Calculated properties

PbPdF6 (space group R-3) by r2SCAN+rVV10 → crystallographic density Dx 6.04 g cm⁻³, energy above the convex hull of competing phases 31 meV atom⁻¹, atomisation energy per atom 3.54 eV/atom
cubic B3C3Sc (space group Pm-3n, cubic) by DFT-PBE → crystallographic density Dx 3.57 g cm⁻³, energy above the convex hull of competing phases 445 meV atom⁻¹, atomisation energy per atom 6.57 eV/atom, D(EF) 0.29 per eV per atom
trigonal C3U2W (space group P-3m1, trigonal) by DFT-r2SCAN → crystallographic density Dx 14.73 g cm⁻³, energy above the convex hull of competing phases 117 meV atom⁻¹, atomisation energy per atom 7.18 eV/atom, D(EF) 0.70 per eV per atom
orthorhombic CaO3V (space group Pnma, orthorhombic) by DFT-r2SCAN → crystallographic density Dx 3.35 g cm⁻³, energy above the convex hull of competing phases -17 meV atom⁻¹, atomisation energy per atom 6.07 eV/atom [lab value: CaO3V (perovskite type, Pnma): density = 4.291 g/cm³ (X-ray cell volume)]